Q: What does HSE06 with spin-orbit coupling where it matters, at 300 K give for LiSbSe$_2$ (Fd-3m, no. 227) (carriers: both)?
A: The density-of-states mass of the electrons in HSE06 is 1.53 mₑ and the density-of-states mass of the holes in HSE06 is 6.19 mₑ.

Q: What does HSE06 with spin-orbit coupling where it matters, at 300 K give for GeSiAs$_2$ (Cm, no. 8) (carriers: electrons)?
A: The density-of-states mass of the electrons in HSE06 is 0.82 mₑ.

Task: estimate the HSE06 with spin-orbit coupling where it matters, at 300 K result for RuBeSi (Fdd2, no. 43).
Answer: density-of-states mass of the electrons in HSE06 3.03 mₑ

Q: What does hybrid DFT (HSE06) give for bismuth sulfide (Bi$_2$S$_3$) (C2/m, no. 12)?
A: The density-of-states mass of the electrons in HSE06 is 0.82 mₑ, the complexity factor of the electrons in HSE06 is 3.1, the electron mass in HSE06, in the lightest direction is 0.24 mₑ, the electron mass in HSE06, in the heaviest direction is 3.59 mₑ, the least vertical distance from the electrons' band to the next, near its edge, in HSE06 is 0.58 eV and the assured complexity factor of the electrons in HSE06 is 3.1.

Q: What does HSE06 with spin-orbit coupling where it matters, at 300 K give for magnesium indium sulfide (MgIn$_2$S$_4$) (R-3m, no. 166)?
A: The density-of-states mass of the electrons in HSE06 is 0.75 mₑ.

Q: What does HSE06 with spin-orbit coupling where it matters, at 300 K give for Sb$_2$TeSe$_2$ (Pnma, no. 62) (carriers: electrons)?
A: The density-of-states mass of the electrons in HSE06 is 0.71 mₑ.

Q: What does HSE06 with spin-orbit coupling where it matters, at 300 K give for LiBeP (Pnma, no. 62)?
A: The density-of-states mass of the electrons in HSE06 is 2.31 mₑ.

Q: What does HSE06 with spin-orbit coupling where it matters, at 300 K give for ZnInNS (R3m)?
A: The density-of-states mass of the electrons in HSE06 is 0.13 mₑ.

Task: estimate the HSE06 with spin-orbit coupling where it matters, at 300 K result for Be$_3$Sn$_2$P$_4$Se (I-4m2, no. 119).
Answer: density-of-states mass of the electrons in HSE06 0.95 mₑ

Q: What does HSE06 with spin-orbit coupling where it matters, at 300 K give for ZrSe2S (P21/m) (carriers: both)?
A: The density-of-states mass of the electrons in HSE06 is 0.82 mₑ and the density-of-states mass of the holes in HSE06 is 3.42 mₑ.

Task: estimate the HSE06 with spin-orbit coupling where it matters, at 300 K result for Cu$_2$ZnGaSi$_2$P$_3$S$_3$ (P3$_1$, no. 144) (carriers: electrons).
Answer: density-of-states mass of the electrons in HSE06 1.95 mₑ

Q: What does HSE06 with spin-orbit coupling where it matters, at 300 K give for ZnInPS (R3m, no. 160)?
A: The density-of-states mass of the electrons in HSE06 is 0.16 mₑ.

Q: What does HSE06 with spin-orbit coupling where it matters, at 300 K give for silicon phosphide (SiP) (P6$_3$/mmc, no. 194)?
A: The density-of-states mass of the electrons in HSE06 is 1.12 mₑ.

Q: What does HSE06 with spin-orbit coupling where it matters, at 300 K give for CuGaSi$_2$As$_4$ (I-4, no. 82)?
A: The density-of-states mass of the electrons in HSE06 is 0.28 mₑ.

Q: What does HSE06 with spin-orbit coupling where it matters, at 300 K give for Ag2MgTe2 (Fdd2) (carriers: both)?
A: The density-of-states mass of the electrons in HSE06 is 0.12 mₑ and the density-of-states mass of the holes in HSE06 is 0.46 mₑ.

Q: What does HSE06 with spin-orbit coupling where it matters, at 300 K give for Sc$_2$GeSe$_4$ (R-3m, no. 166)?
A: The density-of-states mass of the electrons in HSE06 is 0.81 mₑ.

Task: estimate the HSE06 with spin-orbit coupling where it matters, at 300 K result for Mg$_2$In$_2$SeS$_4$ (P-3m1, no. 164).
Answer: density-of-states mass of the electrons in HSE06 0.21 mₑ

Q: What does HSE06 with spin-orbit coupling where it matters, at 300 K give for SiTeSe (P2$_1$/c, no. 14) (carriers: electrons)?
A: The density-of-states mass of the electrons in HSE06 is 1.73 mₑ.

Task: estimate the HSE06 with spin-orbit coupling where it matters, at 300 K result for ZnBe$_2$Te$_3$ (Cc, no. 9).
Answer: density-of-states mass of the electrons in HSE06 0.99 mₑ

Task: estimate the hybrid DFT (HSE06) result for MgZnGeO$_4$ (Imma, no. 74).
Answer: density-of-states mass of the electrons in HSE06 0.30 mₑ, complexity factor of the electrons in HSE06 1, electron mass in HSE06, in the lightest direction 0.30 mₑ, electron mass in HSE06, in the heaviest direction 0.32 mₑ, least vertical distance from the electrons' band to the next, near its edge, in HSE06 2.3 eV and assured complexity factor of the electrons in HSE06 1

Q: What does HSE06 with spin-orbit coupling where it matters, at 300 K give for PtSeS (R3m)?
A: The density-of-states mass of the electrons in HSE06 is 1.15 mₑ.

Q: What does HSE06 with spin-orbit coupling where it matters, at 300 K give for zirconium triselenide (ZrSe$_3$) (P2$_1$/m, no. 11)?
A: The density-of-states mass of the electrons in HSE06 is 1.12 mₑ.

Q: What does HSE06 with spin-orbit coupling where it matters, at 300 K give for SrCa$_2$Co$_3$N$_3$ (Cmmm, no. 65) (carriers: electrons) (remark: without spin-orbit coupling)?
A: The density-of-states mass of the electrons in HSE06 is 0.59 mₑ.

Q: What does HSE06 with spin-orbit coupling where it matters, at 300 K give for InGe3Te (R-3m) (carriers: both)?
A: The density-of-states mass of the electrons in HSE06 is 0.13 mₑ and the density-of-states mass of the holes in HSE06 is 0.51 mₑ.